Calculated properties

At the MACE-MPA-0 (machine-learned potential) level, Sc2InAlO6 [R3] shows a lowest zone-centre optic mode frequency (negative when imaginary) of 155.4 cm-1.

At the PBEsol level, cuprite (Cu2O) shows a lowest zone-centre optic mode frequency (negative when imaginary) of 62.90 cm-1.

At the PBEsol level, cubic CaMoO3 shows a lowest zone-centre optic mode frequency (negative when imaginary) of -37.41 cm-1.

At the LDA level, 211 MAX phase Ti2AlC (at 12 GPa) shows a lowest zone-centre optic mode frequency (negative when imaginary) of 111.0 cm-1.